Crystal  Symmetry  Case  Functional  Energy of formation [eV]
HfZrPd4In2  P-6m2  neutral In on the Pd site (next to 3 Hf, 3 In, 4 Pd and 1 Zr), 32-atom simulation cell, with respect to the elemental phases  r2SCAN  0.9